Computed values

ordered CuGa0.5Al0.5Te2 (space group I-4, No. 82)
functional: full matrix elements in PBEsol, on HSE06's bands
remark: not converged
full-matrix-element electron mobility: 690 cm2/V·s

RuNbSi (space group Ima2, No. 46)
functional: r2SCAN meta-GGA
volumetric mass density: 8.40 g/cm^3
formation energy ΔEcp relative to the most competing phases: 20 meV/atom
atomization energy per atom: 6.51 eV/atom
density of states at the Fermi level: 0.63 per eV per atom